Simulation summary

Within HSE06 hybrid DFT, the Pb_Fe defect (6-fold site) in Fe3O4 (I41/amd) (1/12 substitution) (remark: doubtful: the cell isn't fully relaxed) is found to have a density of electronic states g(E) within roughly 0.4 eV on either side of the Fermi level of 0.057 states/eV per atom, a spin polarisation in the vicinity of the Fermi level of -92.23 %, a net magnetic moment of the simulation cell (spin only) of 50 μB and a largest local spin magnetic moment μ_spin of 4.210 μB.
The neutral V_Mg defect in SrMg4Ge3 (P4/mmm) (cell size N_atoms = 32) was studied in rVV10, where its density of electronic states g(E) within roughly 0.4 eV on either side of the Fermi level equals 0.231 states/eV per atom.